DFT results

Pt₄Pd₅In₄ (P1̄), Sn-on-In substitution (Sn_In) (site 2 of 2), 1 in 8 | r²SCAN | lattice constant a 4.116 Å | lattice constant b 7.500 Å | lattice constant c 7.503 Å | mean distance from the doped site to its 12 nearest neighbours 2.873 Å | change in volume per atom 0.213 %
Cd₄Se₃Te (Pc), S-on-Se substitution (S_Se) (site 1 of 3), 1 in 12 | PET-OMat-S (machine-learned potential) | substitution energy 0.02 eV
Li2SrSe2 (P-3m1), neutral Sr vacancy, 30-atom cell, from the pure elements | SOGGA (remark: doubtful) | formation energy 6.82 eV
V2AlN (R-3m) | GGA-PBEsol | elastic constant C13 116.5 GPa | elastic constant C33 359.1 GPa | elastic constant C44 15.33 GPa | Poisson's ratio (Hill average) 0.369
TiCl₂ (Fmm2), isolated sheet, 2 layers | r2SCAN+D3(BJ) | cleavage energy 0.31 J/m²
Pd₃Se₈ (R3̄), Ni-on-Pd substitution (Ni_Pd), 1 in 9 | vdW-DF2 | density of states within about 0.4 eV of the Fermi level 0.574 states/eV per atom
Ta2Pt9Ni (P4/mmm), neutral Pt vacancy (site 3 of 4), 24-atom cell, from the pure elements | BEEF-vdW (remark: doubtful: it includes the strain energy of another functional's geometry) | formation energy 1.60 eV
NbCo2Sn (Pmma), neutral Sn vacancy (14-fold site), 32-atom cell, from the pure elements | DFT-LDA (remark: doubtful: it includes the strain energy of another functional's geometry) | formation energy 3.00 eV
MgZrN₂ (I4₁/amd), (110) facet, 11.0 Å film | r²SCAN | ionization potential 3.97 eV
ScInAl₂N₄ (P3m1), (112̄0) facet, 5.0 Å film | r²SCAN | ionization potential 4.72 eV
Mg₃RhAl₃Si₂ (P6̄2m), (101̄0) facet, 5.8 Å film | optB88-vdW | work function 4.47 eV
Ti₆Ga₂C (P4/mmm), Nb-on-Ti substitution (Nb_Ti) (12-fold site), 1 in 24 | r²SCAN | substitution energy 0.05 eV
YScB₄ (P6/mmm), neutral C interstitial (Cᵢ), 24-atom cell, from the pure elements | HSE (remark: doubtful: it includes the strain energy of another functional's geometry) | formation energy 2.49 eV
Mn₂TiS₄ (Cm), (010) facet, 6.4 Å film | HSE12 | net magnetic moment 1.29 μB per atom
W₃MoCr₂ (P4/mmm), (110) facet, 8.6 Å film | HSE12+SOC | work function 4.98 eV
LaCo₂BP (I4mm), K-on-La substitution (K_La), 1 in 5 | GGA-PBEsol | substitution energy 2.70 eV